Computed values

Within PBEsol on HSE06 geometries, a Ge dopant on an Al site neighboring a vacancy on the N sublattice in w-aluminium nitride (charge -3, spin 1/2, about Cs symmetry, nucleus: Al with 3 N at 1.90 to 1.93 Å and 1 Ge at 2.34 Å, 2.34 Å from the atom with the most spin, mean of 2 alike) (remark: the isotropic part lacks core polarization) is found to have a ²⁷Al Fermi contact coupling A_iso of 100 MHz and a b(²⁷Al) = (A∥ − A_iso)/2 of 8.79 MHz.
A Ca dopant on an Al site neighboring an Y dopant on an Al site in alpha-aluminum(III) oxide [R-3c] (charge 0, spin 1/2, about C1 symmetry, nucleus: Al with 6 O at 1.84 to 1.98 Å, 1.98 Å from the atom with the most spin) was studied in DFT-HSE06 (remark: the isotropic part lacks core polarization), where its ²⁷Al Fermi contact coupling A_iso equals -12.9 MHz and its b(²⁷Al) = (A∥ − A_iso)/2 equals 1.75 MHz.